Calculated properties

Pb2SeI2 (R-3m, #166), interstitial H atom
functional: the study of a defect (r2SCAN+rVV10, against HSE06's band edges)
defect formation energy E_f (E_F at midgap, most favorable chemical potentials): 1.68 eV

cerussite (PbCO3) (Pnma), N on O's site
functional: the study of a defect (r2SCAN, against HSE06's band edges)
defect formation energy E_f (E_F at midgap, most favorable chemical potentials): 2.25 eV

Al2Te2S (C2221, #20), Zn replacing Al
functional: the study of a defect (r2SCAN+rVV10, against HSE06's band edges, with one trapped carrier's self-interaction removed)
defect formation energy E_f (E_F at midgap, most favorable chemical potentials): 0.22 eV

TaS2I2 (C2/m), interstitial H
functional: the study of a defect (r2SCAN+rVV10, against HSE06's band edges)
defect formation energy E_f (E_F at midgap, most favorable chemical potentials): 1.33 eV

orthorhombic Cu2ZnGeS4, interstitial H atom
functional: the study of a defect (r2SCAN, against HSE06's band edges)
defect formation energy E_f (E_F at midgap, most favorable chemical potentials): 1.93 eV

Bi2Sn2S5 (Pnma, #62), interstitial H atom
functional: the study of a defect (r2SCAN+rVV10, against HSE06's band edges)
defect formation energy E_f (E_F at midgap, most favorable chemical potentials): 0.86 eV

Ag8GeS6 (Pna21, #33), interstitial H atom
functional: the study of a defect (r2SCAN, against HSE06's band edges)
defect formation energy E_f (E_F at midgap, most favorable chemical potentials): 0.84 eV

tetragonal YOF, interstitial H atom
functional: the study of a defect (r2SCAN, against HSE06's band edges)
defect formation energy E_f (E_F at midgap, most favorable chemical potentials): 2.06 eV

K2Tl2V2O7 (P-3m1, #164), N replacing O
functional: the study of a defect (r2SCAN, against HSE06's band edges, with one trapped carrier's self-interaction removed)
defect formation energy E_f (E_F at midgap, most favorable chemical potentials): 1.89 eV

MgZr3Sn3O13 (P63), interstitial H
functional: the study of a defect (r2SCAN, against HSE06's band edges, with one trapped carrier's self-interaction removed)
defect formation energy E_f (E_F at midgap, most favorable chemical potentials): -0.08 eV

CuZnGa2Si3BN8 (Pc, #7), Fe replacing Ga
functional: the study of a defect (r2SCAN, against HSE06's band edges)
defect formation energy E_f (E_F at midgap, most favorable chemical potentials): 0.13 eV

Hf3SnO8 (P-1, #2), O vacancy defect
functional: the study of a defect (r2SCAN, against HSE06's band edges)
defect formation energy E_f (E_F at midgap, most favorable chemical potentials): 1.19 eV